[r2SCAN] trigonal Eu1 I1 O6 Zn1 in #149: Bader partial charge averaged over Eu sites = 2.21 e, Bader partial charge averaged over Zn sites = 1.40 e, Bader partial charge averaged over I sites = 3.67 e, Bader partial charge averaged over O sites = -1.21 e
[r2SCAN] tetragonal Ac1 F4 Tl1 in #141: Bader partial charge averaged over Tl sites = 0.88 e, Bader partial charge averaged over Ac sites = 2.49 e, Bader partial charge averaged over F sites = -0.84 e
[r2SCAN] monoclinic As2 O6 Rb1 Tl1 in #15: Bader partial charge averaged over Rb sites = 0.89 e, Bader partial charge averaged over Tl sites = 0.84 e, Bader partial charge averaged over As sites = 2.76 e, Bader partial charge averaged over O sites = -1.21 e
[r2SCAN] monoclinic Hf5 Sb1 in #12: Bader partial charge averaged over Hf sites = 0.29 e, Bader partial charge averaged over Sb sites = -1.46 e
[r2SCAN] cubic In1 La2 Mg1 in #225: Bader partial charge averaged over La sites = 0.99 e, Bader partial charge averaged over Mg sites = -0.20 e, Bader partial charge averaged over In sites = -1.79 e
[r2SCAN] monoclinic TlInCr2O8·2H2O in #12: Bader partial charge averaged over Tl sites = 0.91 e, Bader partial charge averaged over In sites = 2.11 e, Bader partial charge averaged over Cr sites = 2.20 e, Bader partial charge averaged over O sites = -1.00 e, Bader partial charge averaged over H sites = 0.66 e
[r2SCAN] Ti5AgZn6 in Immm: Bader partial charge averaged over Ti sites = 1.02 e, Bader partial charge averaged over Ag sites = -0.59 e, Bader partial charge averaged over Zn sites = -0.75 e
[r2SCAN] Sr3MgGa3 in Cmcm: Bader partial charge averaged over Sr sites = 1.28 e, Bader partial charge averaged over Mg sites = 0.99 e, Bader partial charge averaged over Ga sites = -1.61 e
[r2SCAN] HfTi4Mn5 in P4/mmm: Bader partial charge averaged over Hf sites = 0.83 e, Bader partial charge averaged over Ti sites = 1.06 e, Bader partial charge averaged over Mn sites = -1.01 e
[r2SCAN] TiGaAl4 in Cmc21: Bader partial charge averaged over Ti sites = 0.96 e, Bader partial charge averaged over Ga sites = -1.11 e, Bader partial charge averaged over Al sites = 0.04 e
[r2SCAN] tetragonal Ga2 Mn1 Ni9 in #123: Bader partial charge averaged over Mn sites = 0.69 e, Bader partial charge averaged over Ni sites = -0.18 e, Bader partial charge averaged over Ga sites = 0.45 e
[r2SCAN+rVV10] FrBi5S8 in C2/m: Bader partial charge averaged over Fr sites = 0.86 e, Bader partial charge averaged over Bi sites = 1.36 e, Bader partial charge averaged over S sites = -0.96 e
[r2SCAN+U] SrLaFeRuO6 in Pc: Bader partial charge averaged over Sr sites = 1.62 e, Bader partial charge averaged over La sites = 2.16 e, Bader partial charge averaged over Fe sites = 1.89 e, Bader partial charge averaged over Ru sites = 1.83 e, Bader partial charge averaged over O sites = -1.25 e
[r2SCAN] Ag5VO4F2 in Amm2: Bader partial charge averaged over Ag sites = 0.71 e, Bader partial charge averaged over V sites = 2.23 e, Bader partial charge averaged over O sites = -1.06 e, Bader partial charge averaged over F sites = -0.75 e
[r2SCAN] monoclinic Ba1 Ge1 O5 Sn1 in #15: Bader partial charge averaged over Ba sites = 1.63 e, Bader partial charge averaged over Sn sites = 2.62 e, Bader partial charge averaged over Ge sites = 2.44 e, Bader partial charge averaged over O sites = -1.34 e
[r2SCAN+U] orthorhombic Cl6 Cs2 Rb1 U1 in #59: Bader partial charge averaged over Cs sites = 0.90 e, Bader partial charge averaged over Rb sites = 0.87 e, Bader partial charge averaged over U sites = 2.12 e, Bader partial charge averaged over Cl sites = -0.80 e